First-principles data

orthorhombic Al3PtZr2 in Cmmm by TM -> volume 17 Å³/atom
triclinic Nb5TaZr2S12 in P1 by WC -> calculated smallest direct gap 0.421 eV
RhPt2Sn in P4/mmm by PET-OMat-S (machine-learned potential) -> lowest optical phonon at the zone centre (negative if imaginary) 86.26 cm⁻¹
Ga4TeSe2S in Cm by HSE06+D3(BJ) -> volume 24 Å³/atom